Simulation summary

Se1 Te1 (P2), Se_Te^{×} (next to 1 Se and 1 Te), 24-atom cell, Se-rich growth conditions
functional: LDA
formation energy: 0.0 eV

Mo1 P3 Ta1 W1 (Amm2), Va_P^{×} (next to 2 Mo and 4 Ta), relative to the pure elements, supercell of 30 atoms
functional: PBEsol
formation energy: 3.6 eV

C1 Ca1 N2 (C2/m), Va_C^{×}, 32-atom supercell at -0.5% equibiaxial strain parallel to (0001), pure elements as reservoirs
functional: PET-OMat-S (machine-learned potential)
formation energy: 3.4 eV

Ge5 Si4 Sn1 (Cm), Va_Si^{×} (site 2 of 2), relative to the pure elements, supercell of 30 atoms
functional: r²SCAN
remark: doubtful: it includes the strain energy of another functional's geometry
formation energy: 2.9 eV

Al2 B1 Ga1 N4 (Aem2), N_i^{×}, relative to the pure elements, supercell of 32 atoms
functional: PBE
formation energy: 4.0 eV

Zr4C3N (Pm-3m), neutral Zr vacancy (next to 4 C and 2 N), 32-atom cell, from the pure elements
functional: r2SCAN+rVV10
remark: doubtful: it includes the strain energy of another functional's geometry
formation energy: 7.3 eV

NaAgSe (P4/nmm), neutral Ag vacancy, 24-atom cell, from the pure elements
functional: LAK
remark: doubtful: it includes the strain energy of another functional's geometry
formation energy: 0.9 eV

Al1 Au1 O12 Sb4 (P2/m), Va_Sb^{×} (site 1 of 2), relative to the pure elements, supercell of 36 atoms
functional: r2SCAN+SOC
remark: doubtful: it includes the strain energy of another functional's geometry
formation energy: 5.4 eV

Mg3CdZn4O8 (Pm), neutral O vacancy (site 4 of 6), 32-atom cell, from the pure elements
functional: PBE
formation energy: 3.5 eV

beta-tin Si, C_i^{×}, relative to the pure elements, supercell of 32 atoms
functional: PBEsol
formation energy: 2.1 eV

Al3 As7 Ga4 (R3m), Ga_As^{×} (site 6 of 7), relative to the pure elements, supercell of 56 atoms
functional: PBEsol
remark: doubtful
formation energy: 2.6 eV

cubic Cs3AlF6 (Fm-3m), neutral Al vacancy, 40-atom cell, from the pure elements
functional: r²SCAN
formation energy: 17.9 eV

alpha-TeO2 (P41212), neutral H interstitial, 24-atom cell, O-rich
functional: MACE-MPA-0+D3(BJ) (machine-learned potential)
formation energy: -0.3 eV

Au1 Ga1 Te2 (P3m1), Ga_i^{×}, relative to the pure elements, supercell of 36 atoms
functional: LDA
formation energy: 0.2 eV

defect chalcopyrite CdIn2Se4 (I-4), Cd_i^{×}, relative to the pure elements, supercell of 35 atoms
functional: vdW-DF-C09
formation energy: 1.5 eV

NiAs-type SnCu, O_i^{×}, 32-atom cell, Cu-rich growth conditions
functional: MACE-MPA-0 (machine-learned potential)
formation energy: -0.9 eV

B2 Co1 Fe1 (Pmn2_1), Va_B^{×} (site 2 of 2), relative to the pure elements, supercell of 32 atoms
functional: MACE-MPA-0 (machine-learned potential)
formation energy: 1.1 eV

Ir1 O4 Sn1 (I4_1md), Sn_Ir^{×}, relative to the pure elements, supercell of 24 atoms
functional: PBEsol
formation energy: -2.7 eV

Ge1 Sn1 (P-3m1), Ge_i^{×}, 36-atom cell, Ge-rich growth conditions
functional: LDA
remark: doubtful
formation energy: 0.7 eV

TiWSi4 (F222), neutral Ti vacancy, 36-atom cell, from the pure elements
functional: rev-vdW-DF2
remark: doubtful: it includes the strain energy of another functional's geometry
formation energy: 2.9 eV

F5 K2 Na3 (R-3m), H_i^{×}, relative to the pure elements, supercell of 30 atoms
functional: PBEsol
formation energy: 2.8 eV

moncheite (PtTe2), Te_Pt^{×}, 27-atom cell, Te-rich growth conditions
functional: PBEsol
remark: doubtful
formation energy: 0.8 eV

CuO (P42/mmc), neutral Li interstitial, 32-atom cell, Cu-rich
functional: MACE-MPA-0 (machine-learned potential)
formation energy: -0.6 eV

HfZrO4 (Pc), neutral O vacancy (site 1 of 4), 24-atom cell, from the pure elements
functional: SevenNet-l3i5 (machine-learned potential)
formation energy: 6.6 eV